At the r2SCAN meta-GGA level, Zr5PtP in Cc shows a mass per unit volume of 7.63 g/cc, a formation energy with respect to competing phases of 107 meV per atom, a cohesive energy per atom of 6.15 eV per atom and a DOS at the Fermi level of 0.79 per eV per atom.
According to r2SCAN meta-GGA, Hf3Ni3Pb2Bi in Imm2 has a mass per unit volume of 12.56 g/cc, a cohesive energy per atom of 4.92 eV per atom and a DOS at the Fermi level of 0.30 per eV per atom.